Computed values

The (001) surface of MgAgBi (space group P4/nmm) (6.9 Å film) was studied in PBEsol, where its surface energy equals 0.35 J/m2.
the In2Zn2YLa (11-20) surface (space group P-3m1) (7.0 Å slab) was studied in AM05 (remark: doubtful: it includes the strain energy of another functional's geometry), where its surface energy equals 1.31 J/m2.
The (10-10) surface of ZrPtSi (space group P6<sub>3</sub>mc) (3.6 Å film) was studied in PBEsol, where its surface energy equals 2.27 J/m2.
Within r2SCAN, the (010) surface of CaIrO<sub>4</sub> (space group P2<sub>1</sub>/c) (10.3 Å film) (remark: doubtful) is found to have a surface energy of 0.91 J/m2.
the CrCuBaAs2 (100) surface (space group I-4m2) (8.1 Å slab) was studied in PBEsol, where its surface energy equals 0.92 J/m2.
Within HSE06, the (001) surface of Au<sub>3</sub>GaSn (space group P2<sub>1</sub>/m) (8.6 Å film) (remark: doubtful: it includes the strain energy of another functional's geometry) is found to have a surface energy of 0.64 J/m2.
The (110) surface of Ti<sub>4</sub>Co<sub>5</sub>Ag (space group P4/mmm) (4.2 Å film) was studied in PBEsol, where its surface energy equals 1.98 J/m2.
The (110) surface of ordered CoGe<sub>0.2</sub>Si<sub>0.8</sub> (space group P4/m) (18.1 Å film) was studied in BLYP (remark: doubtful: it includes the strain energy of another functional's geometry), where its surface energy equals -0.15 J/m2.
The (110) surface of TaCoCuAl (space group F-43m) (4.2 Å film) was studied in MACE-MPA-0 (machine-learned potential), where its surface energy equals 1.91 J/m2.
Within MACE-MPA-0 (machine-learned potential), the (110) surface of Mg<sub>4</sub>In<sub>2</sub>N (space group I4<sub>1</sub>/amd) (6.2 Å film) is found to have a surface energy of 0.82 J/m2.
Within r2SCAN, the (101) surface of BaIn2Te4 (space group P4/nbm) (8.1 Å film) is found to have a surface energy of 0.43 J/m2.
Within WC, the (110) surface of NbMo (space group Pm-3m) (6.8 Å film) (remark: doubtful: it includes the strain energy of another functional's geometry) is found to have a surface energy of 3.03 J/m2.
Within r2SCAN, the (11-20) surface of CsGaBiH (space group P3m1) (13.6 Å film) is found to have a surface energy of 0.30 J/m2.
Within r2SCAN+D4, the (100) surface of CdHg<sub>4</sub>Se<sub>2</sub>Te<sub>3</sub> (space group I-4m2) (9.0 Å film) (remark: doubtful: it includes the strain energy of another functional's geometry) is found to have a surface energy of 0.25 J/m2.
Within r2SCAN, the (11-20) surface of TlMnAsI<sub>6</sub> (space group P312) (14.6 Å film) (remark: doubtful: it includes the strain energy of another functional's geometry) is found to have a surface energy of 0.10 J/m2.
Within r2SCAN, the (100) surface of Ti<sub>2</sub>Pt<sub>2</sub>Pd (space group P4/mbm) (3.6 Å film) is found to have a surface energy of 1.90 J/m2.
Within MACE-MPA-0 (machine-learned potential), the (10-10) surface of Co<sub>2</sub>Ga<sub>2</sub>Ge (space group P-3m1) (3.4 Å film) is found to have a surface energy of 1.60 J/m2.
The (010) surface of NbCo<sub>2</sub>B<sub>2</sub> (space group Cmc2<sub>1</sub>) (19.0 Å film) was studied in r2SCAN, where its surface energy equals 3.28 J/m2.
Within r2SCAN+D3(BJ)+SOC, the (11-20) surface of IrB3 (space group P-6m2) (4.4 Å film) is found to have a surface energy of 2.48 J/m2.
The (11-20) surface of Pt<sub>3</sub>Ag (space group R-3m) (5.5 Å film) was studied in r2SCAN+SOC (remark: doubtful: it includes the strain energy of another functional's geometry), where its surface energy equals 1.94 J/m2.
Within SG4, the (100) surface of Cs2HgSnTe4 (space group I-42m) (4.5 Å film) (remark: doubtful: it includes the strain energy of another functional's geometry) is found to have a surface energy of 0.16 J/m2.
Within HSE06, the (110) surface of Pd<sub>5</sub>Au<sub>4</sub>Bi (space group P4/mmm) (4.7 Å film) (remark: doubtful: it includes the strain energy of another functional's geometry) is found to have a surface energy of 0.88 J/m2.
Within SCAN+rVV10, the (11-20) surface of MgVN<sub>2</sub> (space group R-3m) (4.3 Å film) (remark: doubtful: it includes the strain energy of another functional's geometry) is found to have a surface energy of 2.64 J/m2.
The (110) surface of pyrite palladium pernitride (space group Pa-3) (5.1 Å film) was studied in PBEsol, where its surface energy equals -0.40 J/m2.